1. Sn4S4Se3Te [P3m1]: DFT (LDA) density of states within about 0.4 eV of the Fermi level 0.171 states/eV per atom